We ran r2SCAN+D3(BJ) on oxammite (C2H10N2O5) (pressurized to 8 GPa) and found that its distance from carbon to the furthest atom in its first coordination sphere is 1.252 Å and its dilatation ΔV/V is -17.61 %.
We ran DFT (r2SCAN) on AgBi3O6 (P2/m) and found that its orientationally averaged effective hole mass (harmonic average) is 2.665 m_0.
We ran hybrid DFT (HSE06) on In2Ga2PSb3 (P3m1) and found that its calculated band gap is 0.00 eV.
When RuCo2IrRh2Al6 (Pmm2) (ordered, space group Pmm2, 17% unlike pairs) is calculated with hybrid DFT (HSE06), the electronic density of states near the Fermi level (within about 0.4 eV) is 0.179 states/eV per atom, the spin polarisation of the electronic states near the Fermi level is -1.38 % and the largest local magnetic moment (spin contribution) is 1.191 μB.